{"formula": "YScAl2N4", "sg": "I-4m2", "xc": "DFT (LDA)", "remark": "doubtful: the cell and its end members may not have kept one structure", "enthalpy of mixing ΔH_mix from the I4/mmm end members YSc3N4 and YAl3N4 [meV per atom]": 16.77}
{"formula": "YSc2AlN4", "sg": "I-4m2", "xc": "DFT-r2SCAN", "remark": "doubtful: it includes the strain energy of another functional's geometry", "enthalpy of mixing ΔH_mix from the I4/mmm end members YSc3N4 and YAl3N4 [meV per atom]": 75.45}